{"formula": "monoclinic Zn5CdMg2O8", "sg": "No. 6", "xc": "HSE", "remark": "doubtful: it includes the strain energy of another functional's geometry", "ΔH_mix relative to Mg3Zn5O8 (Pm) and Cd3Zn5O8 (Pm) [meV per atom]": 2.260}